crystal  space group  case  method  remark  Voronoi atomic spin population ρ [electrons]
monoclinic HfO2  P21/c  In on Hf's site next to Zr on Hf's site, charge +1, spin 1, about C1 symmetry, nucleus: Zr with 7 O at 2.04 to 2.22 Å, part of the defect, 2.15 Å from the atom with the most spin  PBEsol on HSE06 geometries  -  -0.013
monoclinic ZrO2  P2_1/c  (Si_{Zr} + Si_{Zr}) complex, charge -1, spin 1/2, about C1 symmetry, nucleus: Si with 6 O at 1.78 to 1.87 Å, part of the defect, 3.31 Å from the atom with the most spin  r2SCAN on HSE06 geometries  this charge is never the stable one  0.014